First-principles data

FeTaS4 (space group P-6m2), neutral Fe vacancy, 24-atom cell by PBE+D3(BJ) -> mean outward shift of the defect site's first shell of neighbours -0.217 Å, largest shift of a host atom 0.318 Å
(10-10) hcp silver surface (space group P6_3/mmc), 7.4 Å film by SevenNet-l3i5 (machine-learned potential) -> surface energy 0.70 J/m2; vs experimental value: Ag (Fm-3m): mean surface energy = 1.1 J/m²
GaAl5P6 (space group Pm), Se substituting for P (site 6 of 6), 1 in 12 by MS2 (remark: doubtful) -> net spin moment of the cell 0.420 μB, largest spin moment on one atom 0.011 μB
vanadium nickel phosphide VNiP (space group F-43m), (110) facet, 3.8 Å film by PBE -> density of states within about 0.2 eV of the Fermi level 1.156 states/eV per atom, spin polarisation near the Fermi level 90.50 %, largest spin moment on one atom 1.983 μB
ZrVCo2Si2 (space group Pmn21) by PBE -> density of states within about 0.4 eV of the Fermi level 0.820 states/eV per atom
Cr-Co-Al compound CrCo2Al (space group Fm-3m), (110) facet, 6.0 Å film by PBEsol (remark: doubtful) -> mean distance to the nearest neighbour 2.379 Å, distance between the film's outermost nuclei 4.365 Å, shortest distance between two atoms 2.317 Å
Na-Ga compound NaGa4, (100)-oriented film, about 8 Å thick, with In for the outermost Ga by PBEsol -> mean distance to the nearest neighbour 2.715 Å, height between the outermost atoms 7.447 Å, distance from a replaced site to the nearest atom of the rest of the film 2.706 Å
(001) lutetium tantalate surface (space group P2/c), 10.5 Å film by PBE -> ionization energy 6.54 eV
tantalum niobium nitride TaNb5N6 (space group P-6) by SCAN (remark: doubtful) -> density of states within about 0.4 eV of the Fermi level 0.131 states/eV per atom
tantalum niobium oxide TaNbO5 (space group P2/m), W replacing Nb (W_Nb), 1 in 4 by PBEsol (remark: doubtful) -> substitution energy 2.31 eV
Nb-W-Mo compound Nb2W2Mo (space group Cm) by r2SCAN -> lattice constant a 10.16 Å, lattice constant b 3.204 Å, lattice constant c 7.190 Å, β of the conventional cell 134.9 °
(110) iron monoaluminide surface (space group Pm-3m), 16.3 Å film by PBE -> mean distance to the nearest neighbour 2.479 Å, distance between the film's outermost nuclei 14.87 Å, shortest distance between two atoms 2.420 Å